DFT results

Crystal & Space group & System & Method & Remark & Formation energy [eV atom⁻¹] & experiment \\
\hline
monoclinic MgSbSe2I & C2/m, No. 12 & - & r2SCAN & - & -0.86 & - \\
tetragonal U2PN2 & I4/mmm, No. 139 & - & LDA & doubtful & -1.36 & - \\
tetragonal ordered Ca3Sn0.5Si0.5O & P4/mmm, No. 123 & - & SevenNet-l3i5 (machine-learned potential) & - & -1.55 & - \\
Pt2Ni3Al5 & P4/mmm & - & HSE06 & doubtful: it includes the strain energy of another functional's geometry & -0.88 & - \\
monoclinic Pt2F5 & C2/c, No. 15 & - & PBEsol & doubtful & -0.87 & - \\
Y2SO6 & I-42m & - & r2SCAN & - & -2.95 & - \\
rhombohedral ordered BeZnS0.5Te1.5 & R3m, No. 160 & - & r2SCAN+D4 & doubtful: it includes the strain energy of another functional's geometry & -0.61 & - \\
orthorhombic Al2Cu2PtIrHf2 & Fmm2, No. 42 & - & r2SCAN & - & -0.69 & - \\
KNaMnH6 & P42/mmc & - & LDA & - & -0.10 & - \\
rhombohedral Bi3SbSeTe5 & R3m, No. 160 & - & LDA & doubtful: it includes the strain energy of another functional's geometry & -0.21 & - \\
GaAlAs2 & Cm & - & LDA & doubtful: it includes the strain energy of another functional's geometry & -0.40 & - \\
tetragonal xenon difluoride & I4/mmm, No. 139 & - & r2SCAN+D4 & - & -0.61 & formation enthalpy = -163 kJ/mol (solid, 298 K) \\
monoclinic PtCuSc3 & P2/m, No. 10 & - & r2SCAN & - & -0.64 & - \\
orthorhombic GaU & Cmmm, No. 65 & input structure: Cmmm, No. 65 & r2SCAN & doubtful & -0.02 & - \\
orthorhombic GaBN2 & Aem2, No. 39 & - & r2SCAN+rVV10 & - & -0.77 & - \\
rhombohedral Al4BP5 & R3m, No. 160 & - & r2SCAN & - & -0.52 & - \\
hexagonal Zn4AgSc & P6_3mc, No. 186 & - & r2SCAN & - & -0.22 & - \\
rhombohedral CoBaS2O8 & R-3, No. 148 & - & PBEsol & - & -1.79 & - \\
tetragonal Rb2GeBr2I2 & I4/mmm, No. 139 & - & LDA & - & -1.44 & - \\
monoclinic Al6Cu3Ni2Co & Pm, No. 6 & - & PET-OMat-S (machine-learned potential) & - & -0.43 & - \\
orthorhombic cesium tetrafluoromanganate(II) & Fmmm, No. 69 & - & LDA & doubtful: it includes the strain energy of another functional's geometry & -2.79 & - \\
tetragonal ordered PbS0.25Se0.25Te0.5 & I4/mmm, No. 139 & - & PBEsol & - & -0.41 & - \\
rhombohedral InBSb2 & R3m, No. 160 & - & PBEsol & - & 0.44 & - \\
rhombohedral Mg2SrP2O8 & R3m, No. 160 & - & r2SCAN+rVV10 & doubtful: it includes the strain energy of another functional's geometry & -2.84 & - \\